{"formula": "SrMgAu5", "sg": "I-4m2", "case": "(100) surface, 7.1 Å film", "xc": "rev-vdW-DF2", "remark": "doubtful: it includes the strain energy of another functional's geometry", "surface energy γ [J m-2]": 1.1}
{"formula": "Li2CdSb", "sg": "Fm-3m", "case": "(110) surface, 9.5 Å film", "xc": "MACE-MPA-0 (machine-learned potential)", "surface energy γ [J m-2]": 0.4}
{"formula": "rock salt lead polonide(110)", "case": "film 13.9 angstroms in thickness", "xc": "r2SCAN+rVV10", "surface energy γ [J m-2]": 0.4}
{"formula": "trigonal Au6GeBi2(10-10)", "sg": "P-3m1", "case": "film 10.1 angstroms in thickness", "xc": "PBEsol", "surface energy γ [J m-2]": 0.7}
{"formula": "tetragonal Ag4Si(001)", "sg": "P-42_1c", "case": "film 8.6 angstroms in thickness", "xc": "PET-OMat-S (machine-learned potential)", "surface energy γ [J m-2]": 0.9}
{"formula": "In2Ga3P4As", "sg": "Imm2", "case": "(100) surface, 6.0 Å film", "xc": "r2SCAN", "remark": "doubtful: it includes the strain energy of another functional's geometry", "surface energy γ [J m-2]": 0.8}
{"formula": "tetragonal Pb2SeTe(100)", "sg": "I4_1/amd", "case": "film 6.3 angstroms in thickness", "xc": "r2SCAN", "surface energy γ [J m-2]": 0.1}
{"formula": "tetragonal LuFe2Si2(100)", "sg": "I4/mmm", "case": "film 3.9 angstroms in thickness", "xc": "PBEsol", "surface energy γ [J m-2]": 2.4}
{"formula": "Na3LiWO5", "sg": "P-1", "case": "(010) surface, 11.4 Å film", "xc": "PET-OMAD-S (machine-learned potential)", "surface energy γ [J m-2]": 0.8}
{"formula": "monoclinic Sc3Ta2NbC6(010)", "sg": "C2/m", "case": "film 14.3 angstroms in thickness", "xc": "SevenNet-l3i5 (machine-learned potential)", "surface energy γ [J m-2]": 2.7}
{"formula": "cubic barium disilicide(001)", "case": "film 8.3 angstroms in thickness", "xc": "PET-OMat-S (machine-learned potential)", "surface energy γ [J m-2]": 0.5}
{"formula": "hexagonal Mg3PdAl3Ge2(10-10)", "sg": "P-62m", "case": "film 5.8 angstroms in thickness", "xc": "LDA", "remark": "doubtful: it includes the strain energy of another functional's geometry", "surface energy γ [J m-2]": 1.1}
{"formula": "orthorhombic Al2BAs3(010)", "sg": "Imm2", "case": "film 11.4 angstroms in thickness", "xc": "PET-OMat-S+D3(BJ) (machine-learned potential)", "surface energy γ [J m-2]": 1.2}
{"formula": "orthorhombic Ta2CN(110)", "sg": "Cmc2_1", "case": "film 12.4 angstroms in thickness", "xc": "vdW-DF3-opt2", "remark": "doubtful: it includes the strain energy of another functional's geometry", "surface energy γ [J m-2]": 3.1}
{"formula": "tetragonal MgZr2Mo(110)", "sg": "P4/mmm", "case": "film 9.6 angstroms in thickness", "xc": "LDA", "remark": "doubtful: it includes the strain energy of another functional's geometry", "surface energy γ [J m-2]": 1.8}
{"formula": "LaTaGe", "sg": "P4/nmm", "case": "(100) surface, 6.1 Å film", "xc": "optB88-vdW", "remark": "doubtful: it includes the strain energy of another functional's geometry", "surface energy γ [J m-2]": 1.7}
{"formula": "monoclinic IrIn(010)", "sg": "C2/m", "case": "film 6.7 angstroms in thickness", "xc": "HSE06", "remark": "doubtful: it includes the strain energy of another functional's geometry", "surface energy γ [J m-2]": 1.4}
{"formula": "tetragonal MgAgSn(110)", "sg": "I4/mmm", "case": "film 6.8 angstroms in thickness", "xc": "r2SCAN+SOC", "remark": "doubtful: it includes the strain energy of another functional's geometry", "surface energy γ [J m-2]": 0.7}
{"formula": "monoclinic NiVO4(110)", "sg": "C2/c", "case": "film 9.0 angstroms in thickness", "xc": "r2SCAN", "surface energy γ [J m-2]": 0.8}
{"formula": "tetragonal Pd5Au2Te(100)", "sg": "I4/mmm", "case": "film 8.1 angstroms in thickness", "xc": "r2SCAN", "surface energy γ [J m-2]": 1.2}
{"formula": "monoclinic Sc5Co(100)", "sg": "C2/m", "case": "film 10.1 angstroms in thickness", "xc": "r2SCAN+rVV10", "surface energy γ [J m-2]": 1.3}
{"formula": "tetragonal IrCoPtAl(110)", "sg": "P4mm", "case": "film 3.9 angstroms in thickness", "xc": "HSE06", "remark": "doubtful: it includes the strain energy of another functional's geometry", "surface energy γ [J m-2]": 2.1}
{"formula": "monoclinic YSc2Te4(001)", "sg": "C2/m", "case": "film 19.2 angstroms in thickness", "xc": "LDA", "remark": "doubtful: it includes the strain energy of another functional's geometry", "surface energy γ [J m-2]": 1.0}
{"formula": "hexagonal HfMn2(10-10)", "sg": "P6_3/mmc", "case": "film 4.2 angstroms in thickness", "xc": "r2SCAN", "remark": "doubtful: the cell isn't fully relaxed", "surface energy γ [J m-2]": 2.1}